DFT results

| Crystal | Space group | Theory | Average DOS within approximately ±0.4 eV of the Fermi level [states/eV per atom] |
|---|---|---|---|
| SrPt3Si2 | P6/mmm | r2SCAN | 0.473 |